Calculated properties

Calculations on the gas-phase reaction Ru(C2H5)Cp(CO)2 + Si(OH)(NH2)3 → Ru(OSi(NH2)3)Cp(CO)2 + C2H6 (second reactant: a molecular model of a silanol on nitride; surface modeled: silicon nitride) with transition-state theory with Eckart tunneling on ωB97M-V//ωB97X-D3(BJ) (remark: not checked against measurements; another of the model's groups binds in the highest saddle, which may lie too low) yield a common logarithm of the high-pressure limiting rate coefficient in cm³ molecule⁻¹ s⁻¹ at 100 °C of -38.4, a common logarithm of the high-pressure limiting rate coefficient in cm³ molecule⁻¹ s⁻¹ at 200 °C of -34.1, a common logarithm of the high-pressure limiting rate coefficient in cm³ molecule⁻¹ s⁻¹ at 300 °C of -31.2 and a common logarithm of the high-pressure limiting rate coefficient in cm³ molecule⁻¹ s⁻¹ at 400 °C of -29.1.